compound, case, theory, remark, result
amorphous Al2O3 surface with F at an areal density of 7.2 atoms/nm², "surface O atom (bonded to Al, and to Ta of the adsorbate; 0.5 Å above the adsorbate-free surface's top heavy atom) beside intact adsorbed TaCl5, coverage 0.90 × 10¹⁴ cm⁻²", r²SCAN+rVV10, "one small patch, and a learned potential made the glass; the surface is metastable, as it has a lower form; a bond of the surface opens", bonded O–Al distance 1.75 Å; d(O–Ta_ads) 1.86 Å
"tantalum-doped tetragonal HfO2 (P42/nmc), 12.5% of cation sites occupied by Ta, with compensating vacancies on 3.12% of cation sites", "fully relaxed Hf27Ta4O64 supercell, one special quasi-random structure", HSE06 on r²SCAN+rVV10 geometries, "the same calculation in r2SCAN+rVV10 missed its lab check; the tetragonal cell is distorted, and is tetragonal only on average", relative energy (polar Pca2_1 phase = 0) 39.1 meV per formula unit
a vacancy of O at the 180° domain wall on (010) in polar orthorhombic (Pca21) HfO2, "with the tetragonal pattern kept and the polar layers in register, charge +2, defect at (0.25, 0.75, 0.25) of the non-polar parent's cell, 3-fold O site, one defect per 106 Å² of wall", PBEsol on r²SCAN+rVV10 geometries, "not checked against measurements; uncorrected for its images' field, which can attract the wall", absolute difference in defect energy between the two domains 0.012 eV
fcc rhodium, -, r²SCAN + SOC + Boltzmann transport, -, "electron mean free path at 295 K, ρλ/ρph 6.91 nm; current-weighted electron mean free path at 295 K 7.54 nm"
cubic scandium oxide, phosphorus interstitial, DD-RSH-CAM, the guest may have taken a host atom's site, "d_min(P–Sc), q = -3 2.28 Å"
an isolated pair of neutral Ti and Lu atoms, lowest electronic state found, scalar-relativistic r²SCAN, -, HOMO level at 1.3 Å separation -2.61 eV; HOMO level at 1.4 Å separation -2.52 eV; HOMO level at 1.5 Å separation -2.59 eV; HOMO level at 1.6 Å separation -2.57 eV; HOMO level at 1.8 Å separation -3.19 eV; HOMO level at 2 Å separation -2.85 eV
amorphous InGaZnO_x (In/Ga/Zn molar ratio 1/2/1), "O atom (of a hydroxyl; neighbours Zn at 1.99 Å (which has 4 O), Zn at 2.03 Å (4 O), Zn at 2.09 Å (4 O); H at 0.967 Å; 0.97 Å from the defect) at interstitial H (charge +1; as a hydroxyl; nearest metals Zn at 2.5 Å, Zn at 2.5 Å, Zn at 2.5 Å, Ga at 3.2 Å and Ga at 3.2 Å)", LAK with a full core hole on r²SCAN geometries, such values missed their lab check; a learned potential made the glass, O K-edge XAS onset shift vs. the same atom in the defect-free structure 0.96 eV; O K-edge XAS spectral centroid relative to that of the same atom in the absence of the defect 0.56 eV
gaseous Zr(NH2)2(NMe2)2, name: diamidobis(dimethylamido)zirconium, B2GP-PLYP-D3(BJ)//ωB97X-D3(BJ), not checked against measurements, vertical ionization energy 7.79 eV; IE_ad 6.93 eV